DFT results

Task: estimate the PBEsol result for Cu2TlGaS4 in I-4 (remark: without LO-TO splitting).
Answer: maximum zone-center phonon frequency (no LO-TO splitting) 324 1/cm

Q: What does PBEsol give for Cs2NbO3F in I4mm?
A: The harmonic average of the effective mass of holes over crystal directions is 1.663 mₑ.

Task: estimate the BEEF-vdW result for Hf2PdAg in Fm-3m.
Answer: DOS near EF (about ±0.2 eV) 1.178 states/eV per atom and ⟨vF⟩ 3.545 10⁵ m/s

Q: What does LDA give for KAlC2O6 in R-3?
A: The E_f is -2.25 eV atom⁻¹.

Q: What does PBEsol give for PdZn2 in P-3m1?
A: The computed bandgap energy is 0.00 eV.

Task: estimate the r²SCAN+rVV10 result for Mg2CoZn2Cu in C2/m.
Answer: DOS near EF (about ±0.4 eV) 0.431 states/eV per atom and ΔE_mix vs. R-3m Mg2CoZn3 and R-3m Mg2CoCu3 -28.95 meV atom⁻¹

Task: estimate the PBEsol result for PdCuMg2 in P4/mmm.
Answer: computed bandgap energy 0.00 eV

Task: estimate the PBEsol result for Mg2GeO4 in P-3m1.
Answer: compression modulus 113 GPa
Experiment gives Mg2GeO4 (phase not stated) a bulk modulus of 179 GPa.

Task: estimate the rev-vdW-DF2 result for Mg2ZnC3N6 in C2/m (at 16 GPa).
Answer: computed minimum direct energy gap 3.503 eV

Task: estimate the HSE06 result for Cu2Te2S in C2/m (-3% biaxial strain in the (001) plane).
Answer: DOS near EF (about ±0.2 eV) 0.296 states/eV per atom, strain energy per atom 7.118 meV atom⁻¹ and average in-plane stress (tensile positive) -1.625 GPa

Q: What does r²SCAN+D3(BJ) give for MgGeO3 in P2_1/m ((001)-plane biaxial strain: +3.6%, cell clamped out of plane)?
A: The strain energy per atom is 27.49 meV atom⁻¹ and the average in-plane stress (tensile positive) is 9.534 GPa.

Task: estimate the OFR2 result for SrPtP2 in P2/m.
Answer: E_f -0.96 eV atom⁻¹

Q: What does LDA (VWN) give for LaPdSn in P-62m?
A: The DOS near EF (about ±0.2 eV) is 0.311 states/eV per atom.

Q: What does PET-OMat-S (machine-learned potential) give for Ga3VO7 in R3m (biaxial ε∥ = -1%, (11-20) plane)?
A: The strain energy per atom is 1.529 meV atom⁻¹ and the average in-plane stress (tensile positive) is -1.972 GPa.

Task: estimate the PET-MAD-S 1.6 (machine-learned potential) result for Ta5Zn in P-62m.
Answer: V/N 17.8 Å^3/atom

Q: What does HSE06 give for Sn4SSe3 in R-3m?
A: The E_f is -0.38 eV atom⁻¹.